Calculated properties

Compound & Symmetry & System & Functional & Remark & Result \\
\hline
PdCs2TeO6 & P-3m1 & - & SevenNet-0 (machine-learned potential) & - & second-order elastic constant C44 3.35 GPa; Hill-averaged Poisson ratio 0.334 \\
Rh7ScCa2P3 & I-4m2 & Y_Ca center, 1 in 4 & PET-MAD-S 1.6 (machine-learned potential) & - & energy of substitution -1.11 eV \\
BeCd2ZnS4 & R3m & (11-20) surface, 9.6 Å film & r2SCAN meta-GGA & - & computed energy gap 2.41 eV \\
Cu3Ag7(010) & Amm2 & 7.9 Å film & r2SCAN meta-GGA & - & vacuum work function 4.22 eV \\
Si3Ge2Sn(010) & Cm & 4.0 Å film, hydrogen-capped & HSE06 hybrid DFT & - & E_vac − E_CBM 2.73 eV \\
Pt3Ba2 & Cmce & - & r2SCAN meta-GGA & - & cell volume per atom 25.2 A^3/atom \\
SnInAgZr & Pmmm & - & DFT-LDA & doubtful: it includes the strain energy of another functional's geometry & mixing energy relative to ZrAgIn2 and ZrAgSn2 in the P4/mmm structure -19.73 meV per atom \\
ordered Hf0.75Ti0.25SeTe & P3m1 & - & rVV10 & - & N(E) within ~0.4 eV of EF 0.374 states/eV per atom \\
FrLi2As & Pmmn & - & BLYP & doubtful: the gap is so narrow that the bands may be inverted & harmonic mean of the directional hole effective masses 0.294 m₀ \\
CoTi3Zr3SeS & P-6 & - & r2SCAN meta-GGA & - & cell volume per atom 16.7 A^3/atom \\
Al2Au2Zr & - & slab cut parallel to the (100) plane, about 8 Å thick, with In for the outermost Al & r2SCAN meta-GGA & doubtful: the cells may differ in a second way, such as a distortion that only some of them made, so their differences needn't come from the stated change & N(E) within ~0.2 eV of EF 0.510 states/eV per atom \\
Al8Cu2MoNb & P312 & neutral Mo_Cu center (next to 9 Al and 3 Mo), 36-atom cell, from the pure elements & DFT (PBEsol) & - & defect formation energy -1.08 eV \\
TiZrTe3(100) & P2_1/m & 13.5 Å film & PET-OMAD-S (machine-learned potential) & - & surface energy γ 0.71 J m-2 \\
RbSbTe2 & R-3m & - & r2SCAN meta-GGA & - & unit-cell edge length a 4.509 angstrom; cell length c 25.73 angstrom \\
D03 GaFe3 & - & Cr_Fe center (next to 8 Fe), 1 in 24 & r2SCAN meta-GGA & - & energy of substitution 1.11 eV \\
Nb3Ta10 & P-1 & - & r²SCAN+SOC & - & N(E) within ~0.4 eV of EF 1.302 states/eV per atom \\
Al2CuIr & Cmme & Ge_Al center (14-fold site), 1 in 24 & r²SCAN+SOC & doubtful: it includes the strain energy of another functional's geometry & energy of substitution 2.09 eV \\
In5AgSb(100) & I4mm & 8.2 Å film & HSE06 hybrid DFT & - & computed energy gap 0.00 eV \\
TiHf2SSe5 & P3m1 & neutral V_Hf center (next to 3 S and 3 Se), 36-atom cell, from the pure elements & HSE06+D3(BJ) & doubtful: it includes the strain energy of another functional's geometry & defect formation energy 7.16 eV \\
FeMgF4(001) & C2/c & 5.3 Å film & BEEF-vdW & doubtful: it includes the strain energy of another functional's geometry & surface energy γ 0.58 J m-2 \\
Sn2NbHfS8 & P3m1 & Te_S center (site 7 of 8), 1 in 24 & optB88-vdW & doubtful: the cells may differ in a second way, such as a distortion that only some of them made, so their differences needn't come from the stated change & N(E) within ~0.4 eV of EF 0.232 states/eV per atom \\
monoclinic VLaO4 & - & Ru_V center, 1 in 4 & PBEsol+SOC & - & cell spin magnetic moment 0.984 μB; maximum site-projected spin moment 0.592 μB; maximum on-site orbital magnetic moment (absolute value) 0.054 μB \\
Fe5Ag2Pt2Ni & Pmm2 & - & HISS & - & N(E) within ~0.4 eV of EF 0.303 states/eV per atom; spin polarization P close to the Fermi level -41.25 %; maximum site-projected spin moment 3.430 μB \\
NiCo2(100) & I4/mmm & 4.9 Å film & DFT-LDA & - & vacuum work function 4.51 eV \\
In2Ga2Al2P3Sb2As & P1 & - & PET-OMat-S (machine-learned potential) & - & compression modulus 54 GPa \\
Mg2B & P-3m1 & - & DFT (PBEsol) & - & cell volume per atom 15.7 A^3/atom \\
AlPt2 & I4/mmm & neutral V_Al center, 27-atom cell, Al-rich & rMS-RPBEl & doubtful: it includes the strain energy of another functional's geometry & defect formation energy 2.95 eV \\
Y2Ir4GaGe3 & P-4m2 & - & r²SCAN+SOC & - & N(E) within ~0.4 eV of EF 0.474 states/eV per atom \\
W3TaS4Se4 & Cm & Sb_Se center (site 4 of 4), 1 in 8 & r²SCAN+D3(BJ)-ATM+SOC & - & N(E) within ~0.4 eV of EF 0.229 states/eV per atom \\
YRhGa & Pnma & (010) surface, 6.4 Å film & SG4 & doubtful: it includes the strain energy of another functional's geometry & surface energy γ 1.54 J m-2 \\
Pd4WV(110) & P4/mmm & 7.7 Å film & HSE06 hybrid DFT & - & vacuum work function 4.45 eV \\
Sc4C2SbTe & P-6m2 & (11-20) surface, 6.9 Å film & HSE06 hybrid DFT & - & computed energy gap 1.09 eV \\